DFT results

Formula & Space group & Functional & Result \\
\hline
Ga$_4$Ti$_2$Tb & I4/mmm & DFT-r2SCAN & minimum Ga–Ga interatomic distance 2.59 angstrom; minimum Ti–Ti interatomic distance 2.77 angstrom; d$_{NN}$(Tb–Ga) 2.89 angstrom \\
VCoRuAl & F-43m & DFT-r2SCAN & d$_{NN}$(Co–Al) 2.54 angstrom; d$_{NN}$(V–Co) 2.54 angstrom; d$_{NN}$(V–Ru) 2.54 angstrom \\
As$_2$Sr$_4$Te & Fd$\bar{3}$m & r²SCAN+rVV10 & d$_{NN}$(Sr–As) 3.10 angstrom; d$_{NN}$(Sr–Te) 3.24 angstrom \\
MgNb4VO12 & P1 & r²SCAN+U & d$_{NN}$(Nb–O) 1.82 angstrom; d$_{NN}$(Mg–O) 1.97 angstrom; d$_{NN}$(V–O) 2.06 angstrom \\
BiC$_2$GaHf$_4$ & P$\bar{6}$m2 & DFT-r2SCAN & d$_{NN}$(Hf–C) 2.27 angstrom; d$_{NN}$(Hf–Ga) 2.94 angstrom; d$_{NN}$(Hf–Bi) 3.10 angstrom \\
gold tribromide & P2$_1$/c & r²SCAN+rVV10 & d$_{NN}$(Au–Br) 2.42 angstrom \\
Sc4Ga2O & I4/mmm & DFT-r2SCAN & d$_{NN}$(Sc–O) 2.10 angstrom; d$_{NN}$(Sc–Ga) 2.84 angstrom \\
Pt5Au3 & Cmmm & DFT-r2SCAN & minimum Pt–Pt interatomic distance 2.78 angstrom; minimum Au–Au interatomic distance 2.80 angstrom \\
Br$_2$CdCl$_2$Na$_2$ & Cmmm & r²SCAN+rVV10 & d$_{NN}$(Cd–Cl) 2.67 angstrom; d$_{NN}$(Cd–Br) 2.77 angstrom; d$_{NN}$(Na–Cl) 2.78 angstrom \\
AgBr$_6$Na$_2$Tl & R3 & r²SCAN+rVV10 & d$_{NN}$(Tl–Br) 2.76 angstrom; d$_{NN}$(Ag–Br) 2.77 angstrom; d$_{NN}$(Na–Br) 2.89 angstrom \\
Sr3Pd8Au & R-3m & DFT-r2SCAN & minimum Pd–Pd interatomic distance 2.72 angstrom; d$_{NN}$(Pd–Au) 2.77 angstrom; d$_{NN}$(Sr–Pd) 3.13 angstrom \\
Y6Ir5Pd & Immm & DFT-r2SCAN & d$_{NN}$(Y–Ir) 2.95 angstrom; d$_{NN}$(Y–Pd) 2.98 angstrom \\
CaCl$_6$CrPb & Cc & r²SCAN+U+rVV10 & d$_{NN}$(Cr–Cl) 2.41 angstrom; d$_{NN}$(Ca–Cl) 2.68 angstrom; d$_{NN}$(Pb–Cl) 2.77 angstrom \\
AsMnRh$_2$ & Immm & DFT-r2SCAN & d$_{NN}$(Rh–As) 2.49 angstrom; d$_{NN}$(Mn–Rh) 2.64 angstrom \\
AlS$_8$Ti$_4$ & R$\bar{3}$m & DFT-r2SCAN & d$_{NN}$(Ti–S) 2.41 angstrom; d$_{NN}$(Al–S) 2.44 angstrom \\
TaP4S4Cl5 & P-1 & r²SCAN+rVV10 & d$_{NN}$(P–S) 2.09 angstrom; d$_{NN}$(Ta–Cl) 2.28 angstrom \\